{"compound": "TiCoAl2", "space_group": "R3m", "system": "(11-20) surface, 5.7 Å film", "method": "DFT-PBEsol", "work function [eV]": 3.92}
{"compound": "Ba₂IrO₃(010) surface", "space_group": "Immm, No. 71", "system": "8.0 Å thick film", "method": "SG4", "work function [eV]": 2.13}
{"compound": "ScZrP2", "space_group": "P4/mmm", "system": "(110) surface, 5.2 Å film", "method": "HSE12s", "remark": "doubtful", "work function [eV]": 3.67}
{"compound": "Sc₃SiSe(001) surface", "space_group": "P2₁/m, No. 11", "system": "15.1 Å thick film", "method": "DFT-r2SCAN", "work function [eV]": 3.11}
{"compound": "RuIn3", "space_group": "P42/mnm", "system": "(100) surface, 17.5 Å film", "method": "r2SCAN+rVV10", "work function [eV]": 4.12}
{"compound": "Fe₂Pt₂Ni₅", "system": "(100) surface slab, film thickness ~12 Å, plane indexed on the ordered lattice, Co replacing the outermost Ni atoms", "method": "DFT (LDA)", "work function [eV]": 5.22}
{"compound": "Ti3Mo2", "space_group": "R-3m", "system": "(0001) surface, 13.7 Å film", "method": "r2SCAN+SOC", "work function [eV]": 3.67}
{"compound": "AgIn", "system": "(100) surface slab, film thickness ~13 Å, plane indexed on the ordered lattice, Sn replacing the outermost In atoms", "method": "HSE12s", "work function [eV]": 4.07}